Calculated properties

Crystal, Symmetry, System, Theory, Remark, Result
In6ZnP5As2, C2, large pair separation, DFT-LDA, -, calculated energy separation between the highest filled and lowest empty states 0.000 eV
Ga2In3As2Sb3, Imm2, -, HSE06 hybrid DFT, -, calculated energy separation between the highest filled and lowest empty states 0.171 eV
ordered Ga0.25Al0.75N, I-42m, "point defect C_N, 1 out of 20", DD-RSH-CAM, -, calculated energy separation between the highest filled and lowest empty states 2.456 eV; cell spin magnetic moment 1 μ_B; largest on-site spin moment 0.467 μ_B
CsKPdH4, I-4m2, "neutral H interstitial, 56-atom cell", AM05, -, calculated energy separation between the highest filled and lowest empty states 0.745 eV
Li4ZnN2, R-3m, "neutral N vacancy, 28-atom cell", DD-PBE0, -, calculated energy separation between the highest filled and lowest empty states 0.000 eV
Y3La5S8, R-3m, "point defect V_La[0] (site 1 of 3), periodic cell with 32 atoms", HSE06 hybrid DFT, -, calculated energy separation between the highest filled and lowest empty states 0.000 eV
ilmenite-type zinc metasilicate, -, "point defect Ni_Si, 1 out of 14", HSE06 hybrid DFT, -, calculated energy separation between the highest filled and lowest empty states 3.594 eV
PbBi2S4, R-3m, "neutral Bi interstitial, 28-atom cell", r2SCAN+rVV10, -, calculated energy separation between the highest filled and lowest empty states 0.000 eV
Ga4In4As7Sb, Pm, "point defect Pb_In (site 4 of 4), 1 out of 8", SCAN+rVV10, -, calculated energy separation between the highest filled and lowest empty states 0.000 eV
SnPb7S8, P4/mmm, "point defect S_Pb[0] (site 4 of 4), periodic cell with 32 atoms", PBEsol0, "doubtful: the moment doesn't fit the electron count, so bands are partly filled on this k-mesh", calculated energy separation between the highest filled and lowest empty states 0.000 eV; cell spin magnetic moment 2.737 μ_B; largest on-site spin moment 1.130 μ_B
chalcopyrite silver aluminium diselenide, I-42d, "point defect Pd_Ag, 1 out of 10", DFT (PBEsol), -, calculated energy separation between the highest filled and lowest empty states 0.138 eV
SnGe7SeTe7, P1, "point defect V_Te[0] (site 2 of 7), periodic cell with 32 atoms", HSE06 hybrid DFT, doubtful: a label or description may not fit the structure that was computed, calculated energy separation between the highest filled and lowest empty states 0.000 eV
ZnHg3SeTe3, R3m, "point defect Bi_Te (next to 4 Hg), 1 out of 12", PBEsol+D3(BJ), "doubtful: the moment doesn't fit the electron count, so bands are partly filled on this k-mesh", calculated energy separation between the highest filled and lowest empty states 0.000 eV
spinel GeCu2O4, -, "point defect Ir_Cu, 1 out of 8", HSE06 hybrid DFT, -, calculated energy separation between the highest filled and lowest empty states 1.921 eV; cell spin magnetic moment 0.000 μ_B; largest on-site spin moment 0.764 μ_B
24R-carborundum, -, "point defect Pd_Si (site 6 of 8), Pd doping level: 12.5%", HSE12, -, calculated energy separation between the highest filled and lowest empty states 0.000 eV; largest on-site spin moment 0.024 μ_B
Ruddlesden–Popper Ti3Sr4O10, -, "point defect Br_O (site 1 of 4), Br doping level: 10%", HSE06 hybrid DFT, -, calculated energy separation between the highest filled and lowest empty states 2.111 eV; cell spin magnetic moment 1 μ_B; largest on-site spin moment 0.718 μ_B
SnSiTe3, P-1, "point defect Sb_Sn, 1 out of 6", vdW-DF-cx, -, calculated energy separation between the highest filled and lowest empty states 0.000 eV
Cd7Se3Te4, P1, "point defect Sb_Te (site 2 of 4), 1 out of 8", optB88-vdW, -, calculated energy separation between the highest filled and lowest empty states 0.000 eV
Ag5AuTe8, I-4, -, HSE06 hybrid DFT, -, calculated energy separation between the highest filled and lowest empty states 0.085 eV
alpha-CaB2H8, Fddd, "point defect V_H[0] (site 1 of 2), periodic cell with 44 atoms", evGW@r2SCAN, -, calculated energy separation between the highest filled and lowest empty states 5.149 eV
NiCuSrF6, C2, "point defect V_F[0] (site 3 of 3), periodic cell with 27 atoms", HSE06 hybrid DFT, -, calculated energy separation between the highest filled and lowest empty states 0.098 eV; cell spin magnetic moment 8 μ_B; largest on-site spin moment 1.793 μ_B
Zn2MgSSe2, Cm, "point defect As_Se (site 3 of 4), 1 out of 8", HSE06 hybrid DFT, -, calculated energy separation between the highest filled and lowest empty states 0.000 eV
SnGe2SSe2, P1, -, HSE06 hybrid DFT, "doubtful: the k-points may have missed a band edge, or a crossing of bands", calculated energy separation between the highest filled and lowest empty states 0.194 eV
LiSn2BiSe4, P2/m, "neutral Li-on-Bi antisite, 32-atom cell", r2SCAN meta-GGA, -, calculated energy separation between the highest filled and lowest empty states 0.000 eV